Calculated properties

thermal ALD of Pt on Pt(111) using Pt(CH3)2(COD) followed by N2O, doses: 10 Pa for 2 s then 100 Pa for 10 s, with 5 s purges, cod: 1,5-cyclooctadiene by a mean-field microkinetic model on rev-vdW-DF2 (worse than guessing on published processes) (remark: this model missed its lab check; the precursor already loosens a ligand as it lands; the model has no sink for the precursor's carbon, so any that stays limits growth; no growth of Pt, with solid C favoured; that may be false, as this functional puts deposition too far uphill) -> net Pt growth per cycle (100 °C) 0.00 atoms/nm², net Pt growth per cycle (200 °C) 0.028 atoms/nm²